* beta-Si3N4, pair made of an aluminum-for-silicon substitution and a carbon-for-silicon substitution, spin magnetic moments of 0 and 1 μB in charge states -1 and -2, respectively: HISS (remark: the pair isn't bound at some charges; from an extrapolated curve; such values missed their lab check) relaxation energy (charge -2, from the geometry of charge -1) 2.65 eV, Huang Rhys factor (charge -2, from the geometry of charge -1) 60
* lone Ru adatom at a B step of Ru(0001) whose edge carries Ni in every third site, the step having a triangular microfacet: r2SCAN+rVV10 (remark: this method missed its lab check on barriers; the program warned about an electronic state; functionals disagree on its spin; the slab's magnetism may be an artefact; the added element's arrangement is assumed) hopping barrier on the upper terrace 0.592 eV, hopping barrier along the step's foot 0.617 eV, barrier for descending the step by a hop, from its upper edge 0.659 eV, Ehrlich-Schwoebel barrier by a hop (descent saddle less terrace saddle) 0.286 eV, barrier for descending the step by exchange, from its upper edge 0.288 eV, Ehrlich-Schwoebel barrier by exchange (descent saddle less terrace saddle) -0.085 eV
* (In, Gd)-codoped w-AlN with In on 8.33% and Gd on 8.33% of cation sites, unstressed, one Al40In4Gd4N48 SQS, uniform polarity inversion across the flat-layer hexagonal state: HSE06 on r2SCAN+rVV10 geometries (remark: 4f levels left out) theoretical band gap (at the transition state) 3.5 eV
* pristine Mo(110) slab, band of the twist of CH2 bonded to two Mo and N (one mode per cell) at the reacting site after the step NMe2* → MeN=CH2* + H* (earlier: NMe2 is adsorbed alone), lateral cell size 1.1 nm²: GGA-PBEsol (remark: not checked against measurements; the product may have lower forms) infrared intensity (per cell, field normal to the surface) 1.4 km/mol